Calculated properties

Compound  Space group  Method  Formation energy [eV per atom]
YZrNi2P2  P63/mmc  DFT-r2SCAN  -1.31